DFT results

Pa3Rh3Sb4 in I-43d, #220, Te dopant on a Sb site, under the most favorable growth conditions for the defect by r2SCAN with HSE06 band edges (remark: further charges may be stable) => formation energy with Fermi level in mid gap -0.02 eV
magnesium bismuthate in P4_2/mnm, #136, interstitial H, atomic chemical potentials pinned by the products of host decomposition by r2SCAN with HSE06 band edges (remark: Its formation energy is below zero at every Fermi level, so either the crystal takes up this defect in bulk, or a competing phase that would limit it isn't listed) => formation energy with Fermi level in mid gap -0.81 eV
CaY2O4 in Cmcm, #63, Cl dopant on an O site, 8f site at (0, 0.27, 0.61), most favorable growth conditions for the defect by r2SCAN with HSE06 band edges (remark: further charges may be stable) => formation energy with Fermi level in mid gap -0.57 eV
Ba2MgAs2 in Cmc2_1, #36, Ba on the Mg site, under the most favorable growth conditions for the defect by r2SCAN+rVV10 with HSE06 band edges => formation energy with Fermi level in mid gap 1.13 eV